Calculated properties

At the PET-OMAD-S (machine-learned potential) level, the strontium tin antimonide Sr<sub>2</sub>SnSb<sub>2</sub> [P4/mbm] (remark: doubtful: the cell is unstable against strain in DFT) shows a c<sub>11</sub> of 43.05 GPa, a c<sub>12</sub> of 47.85 GPa, a c<sub>13</sub> of 24.63 GPa, a c<sub>33</sub> of 75.53 GPa and a c<sub>44</sub> of 21.46 GPa.
According to SevenNet-0 (machine-learned potential), Zr<sub>8</sub>NO<sub>2</sub> [P-3m1] has a c<sub>11</sub> of 156.3 GPa, a c<sub>12</sub> of 163.1 GPa, a c<sub>13</sub> of 85.04 GPa, a c<sub>33</sub> of 109.3 GPa and a c<sub>44</sub> of 20.70 GPa.
According to PET-OMat-S (machine-learned potential), NaFeO6I [P312] has a c<sub>11</sub> of 111.3 GPa, a c<sub>12</sub> of 113.6 GPa, a c<sub>13</sub> of 20.21 GPa, a c<sub>33</sub> of 52.49 GPa and a c<sub>44</sub> of 9.22 GPa.
According to DFT (PBEsol), Zr<sub>3</sub>Ir intermetallic [Pm-3n] (remark: doubtful: the cell is unstable against strain in DFT) has a c<sub>11</sub> of 202.4 GPa, a c<sub>12</sub> of 125.7 GPa and a c<sub>44</sub> of -23.97 GPa.
According to PET-OMat-S (machine-learned potential), ordered In<sub>3</sub>Se<sub>0.25</sub>S<sub>0.75</sub> [R-3m] has a c<sub>11</sub> of 33.35 GPa, a c<sub>12</sub> of 15.41 GPa, a c<sub>13</sub> of 20.91 GPa, a c<sub>33</sub> of 44.09 GPa, a c<sub>44</sub> of 6.04 GPa and a highest Gamma-point phonon wavenumber of the calculated cell of 133.4 cm^-1.
At the PET-OMat-S (machine-learned potential) level, Y<sub>2</sub>Ag intermetallic [P-62m] shows a c<sub>11</sub> of 59.72 GPa, a c<sub>12</sub> of 64.14 GPa, a c<sub>13</sub> of 37.02 GPa, a c<sub>33</sub> of 77.47 GPa, a c<sub>44</sub> of 26.94 GPa and a highest Gamma-point phonon wavenumber of the calculated cell of 173.5 cm^-1.
At the PET-OMat-S (machine-learned potential) level, Ni6Cu3Sn2Sb [P-3m1] shows a c<sub>11</sub> of 231.7 GPa, a c<sub>12</sub> of 123.0 GPa, a c<sub>13</sub> of 93.53 GPa, a c<sub>33</sub> of 261.4 GPa and a c<sub>44</sub> of 27.36 GPa.
At the rVV10 level, the titanium tin platinum sulfide TiSnPtS<sub>6</sub> [R3] (remark: doubtful: the cell is unstable against strain in DFT) shows a c<sub>11</sub> of -58.35 GPa, a c<sub>12</sub> of 208.6 GPa, a c<sub>13</sub> of 18.57 GPa, a c<sub>33</sub> of 33.16 GPa and a c<sub>44</sub> of 5.89 GPa.
According to DFT (PBEsol), Hf7Ta [Im-3m] (remark: doubtful: the cell is unstable against strain in DFT) has a c<sub>11</sub> of 107.4 GPa, a c<sub>12</sub> of 120.3 GPa and a c<sub>44</sub> of 53.71 GPa.
According to SevenNet-0+D3(BJ) (machine-learned potential), YAgS2 [P3m1] has a c<sub>11</sub> of 96.85 GPa, a c<sub>12</sub> of 52.88 GPa, a c<sub>13</sub> of 48.72 GPa, a c<sub>33</sub> of 95.47 GPa and a c<sub>44</sub> of -1.55 GPa.
According to DFT (PBEsol), SnGe<sub>4</sub>C [I-4m2] (remark: doubtful: the cell is unstable against strain in DFT) has a c<sub>11</sub> of 65.53 GPa, a c<sub>12</sub> of 107.2 GPa, a c<sub>13</sub> of 57.45 GPa, a c<sub>33</sub> of 117.0 GPa and a c<sub>44</sub> of 46.44 GPa.
According to PET-OMAD-S (machine-learned potential), the magnesium zinc tin selenide MgZn<sub>2</sub>SnSe<sub>4</sub> [I-42m] (remark: doubtful: the cell is unstable against strain in DFT) has a c<sub>11</sub> of 50.93 GPa, a c<sub>12</sub> of 43.98 GPa, a c<sub>13</sub> of 43.68 GPa, a c<sub>33</sub> of 62.26 GPa and a c<sub>44</sub> of -13.41 GPa.
According to GFN1-xTB (tight binding), Ti<sub>8</sub>Al<sub>2</sub>C<sub>3</sub>N<sub>3</sub> [P-3m1] has a c<sub>11</sub> of 325.8 GPa, a c<sub>12</sub> of 124.3 GPa, a c<sub>13</sub> of 117.0 GPa, a c<sub>33</sub> of -18.69 GPa and a c<sub>44</sub> of 101.7 GPa.
According to MACE-MPA-0 (machine-learned potential), Cs2OsO4 [I-42m] has a c<sub>11</sub> of 46.67 GPa, a c<sub>12</sub> of 14.48 GPa, a c<sub>13</sub> of 12.24 GPa, a c<sub>33</sub> of 25.05 GPa, a c<sub>44</sub> of -0.06 GPa and a highest Gamma-point phonon wavenumber of the calculated cell of 854.8 cm^-1.
According to PET-MAD-S 1.6 (machine-learned potential), AgBiSTe [P4/nmm] (remark: doubtful: the cell is unstable against strain in DFT) has a c<sub>11</sub> of 71.51 GPa, a c<sub>12</sub> of 43.00 GPa, a c<sub>13</sub> of 29.80 GPa, a c<sub>33</sub> of 48.40 GPa and a c<sub>44</sub> of -72.25 GPa.
According to PET-MAD-S 1.6+D3(BJ) (machine-learned potential), the francium silver tin chloride FrAgSnCl<sub>6</sub> [P312] has a c<sub>11</sub> of 24.83 GPa, a c<sub>12</sub> of 21.55 GPa, a c<sub>13</sub> of 15.88 GPa, a c<sub>33</sub> of 23.83 GPa, a c<sub>44</sub> of 6.30 GPa and a highest Gamma-point phonon wavenumber of the calculated cell of 291.9 cm^-1.